At the r²SCANh level, cubic Li-Nb-Tc-Bi compound LiNbTcBi (F-43m, no. 216) shows a volume of 16.6 Å³ per atom. According to r²SCAN+rVV10, orthorhombic tantalum tungsten rhenium sulfide TaW2ReS8 (Pmmn, no. 59) has a volume of 18.3 Å³ per atom. At the r2SCAN level, MgTaOsGa (F-43m) shows a volume of 15.4 Å³ per atom. At the r²SCAN+rVV10 level, monoclinic Sn5P12S5 (Pm, no. 6) shows a volume of 22.7 Å³ per atom.